Simulation summary

PBEsol predicts that W$_4$Mo$_3$ (space group Fmmm) (under biaxial strain of +0.5% in the (001) plane) has a volume of 15.7 Å³ per atom.
PBE+D3(BJ) gives NbWS$_2$Se$_2$ (space group Pm) ([010] axis strained uniaxially by +0.75%) a volume of 19.3 Å³ per atom.
AM05 gives MnFePtNi5 (space group Immm) (remark: doubtful: it includes the strain energy of another functional's geometry) an energy of formation of -0.12 eV per atom.
MACE-MPA-0+D3(BJ) (machine-learned potential) gives BiTeCl (space group P6$_3$mc) ([0001] axis strained uniaxially by +1.5%) a volume of 32.9 Å³ per atom.
When Sn (white, I41/amd) is measured, the Debye temperature is 195 K. revPBE gives bct Sn (space group I4/mmm) an elastic Debye temperature of 134.7 K.
PBEsol predicts that LiSi$_2$ (space group I4/mcm) has an energy of formation of 0.22 eV per atom.
Experiment gives Nb (Im-3m) a bulk modulus of 163.78 GPa (298 K). PBEsol gives Nb (space group Im-3m) a bulk modulus of 184 GPa.
Stillinger-Weber (force field) predicts that Hg$_5$Se$_4$Te (space group I$\bar{4}$m2) has a shear modulus (Hill average) of 17.22 GPa, a Young's modulus (Hill average) of 46.23 GPa, an elastic constant C11 of 72.12 GPa, an elastic constant C12 of 32.70 GPa, an elastic constant C13 of 40.79 GPa and an elastic constant C33 of 67.12 GPa.
LDA predicts that CoI$_2$ (space group P$\bar{3}$m1) has a density of states within about 0.2 eV of the Fermi level of 0.890 states/eV per atom, a mean Fermi velocity of 2.351 10⁵ m/s, a spin polarisation near the Fermi level of 86.73 % and a largest spin moment on one atom of 0.847 μB.
PBE predicts that GeSi$_2$ (space group Cm) ([010] axis strained uniaxially by +1.6%) (remark: doubtful: the gap is so narrow that the bands may be inverted) has a hole mass (harmonic mean over directions) of 0.247 m_e.
LDA predicts that AgCuCl$_2$ (space group P3m1) (under biaxial strain of +3.6% in the (0001) plane) has a hole mass (harmonic mean over directions) of 0.608 m_e, an energy relative to the unstrained cell of 5.383 meV/atom and a mean in-plane stress, positive in tension of 1.327 GPa.
GFN1-xTB (tight binding) predicts that In$_6$P$_4$SbAs (space group Cm) has a shear modulus (Hill average) of 18.91 GPa and a Young's modulus (Hill average) of 51.46 GPa.
In the lab, ZrO2 (tetragonal, P42/nmc) shows a smallest direct gap of 5.87 eV (film, nanostructure, 5 nm layers in Al2O3 nanolaminate, Al2O3 absorption subtracted, optical transmission and reflection). LDA predicts that ZrO$_2$ (space group P4$_2$/nmc) (+1.6% strain along [100], no Poisson relaxation) has a calculated smallest direct gap of 3.934 eV.
Experiment gives SiC (phase not stated) a formation enthalpy of -65.3 kJ/mol (298 K, marked uncertain). PET-OMAD-S (machine-learned potential) gives 27R-SiC an energy of formation of -0.27 eV per atom.
PBE predicts that InGaN$_2$ (space group P$\bar{4}$m2) has a lowest optical phonon at the zone centre (negative if imaginary) of 143.5 cm⁻¹.
When InP (zincblende, F-43m) is measured, the Debye temperature is 424 K (200 K, calorimetric). LDA gives wurtzite InP (space group P63mc) an elastic Debye temperature of 298.1 K.
PET-OMat-S (machine-learned potential) predicts that Ga$_2$AsP (space group Cm) ([001] axis strained uniaxially by +2%) has a volume of 22.6 Å³ per atom.
SevenNet-l3i5 (machine-learned potential) predicts that Mo$_7$Ru (space group Im$\bar{3}$m) has an energy of formation of 0.02 eV per atom.
GW (G0W0 from PBE) gives Sr$_2$BN$_2$I (space group R$\bar{3}$m) a calculated smallest direct gap of 4.343 eV.
HSE06@PBE gives CdPbS2 (space group Pmmn) a calculated band gap of 1.27 eV.
PBEsol predicts that In$_2$GaAs$_3$ (space group I$\bar{4}$m2) (under biaxial strain of -1.2% in the (001) plane) has a lowest optical phonon at the zone centre (negative if imaginary) of 47.78 cm⁻¹.
rev-vdW-DF2 predicts that W$_2$TiSnS$_8$ (space group P$\bar{6}$m2) has a volume of 19.2 Å³ per atom.
GFN1-xTB (tight binding) gives InGa$_3$O$_6$ (space group R3) ([0001] axis strained uniaxially by +1.2%) a lowest optical phonon at the zone centre (negative if imaginary) of 79.44 cm⁻¹.
PBE gives Fe$_{11}$Ni (space group P$\bar{6}$m2) (in the Ru$_{11}$Ni lattice) a net moment of 2.56 μB per atom.
PBE predicts that Pb$_2$ZrTiO$_6$ (space group I4mm) has a calculated band gap of 2.27 eV.
r2SCAN gives Pt$_3$PdGeSi$_3$ (space group Pm) (under biaxial strain of +1.5% in the (100) plane) a density of states within about 0.2 eV of the Fermi level of 0.250 states/eV per atom, an energy relative to the unstrained cell of 5.442 meV/atom and a mean in-plane stress, positive in tension of 3.856 GPa.
PBE gives InAlNSb (space group P3m1) (remark: without LO-TO splitting) a top optical phonon of 646 cm⁻¹.
r2SCAN predicts that TiMoVN$_3$ (space group Imm2) has a lattice constant a of 2.954 Å, a lattice constant b of 4.214 Å, a lattice constant c of 9.122 Å, a density of 6.925 g/cm³, a mean distance to the nearest neighbour of 2.067 Å and a shortest distance from Ti to its first shell of neighbours of 2.060 Å.
Experimentally, GeTe (R3m) has a bulk modulus of 49.9 GPa. PBEsol gives rock-salt GeTe a bulk modulus of 58 GPa.
PBE+D3(BJ) gives SnMo2ReS8 (space group No. 156) a volume of 18.4 Å³ per atom.
PBE gives 4H-Ag (space group P6$_3$/mmc) a lowest optical phonon at the zone centre (negative if imaginary) of 46.64 cm⁻¹.
PET-OMat-S+D3(BJ) (machine-learned potential) gives Ti$_3$GeO$_8$ (space group Cm) (under biaxial strain of -1.5% in the (100) plane) an energy relative to the unstrained cell of 4.271 meV/atom and a mean in-plane stress, positive in tension of -4.044 GPa.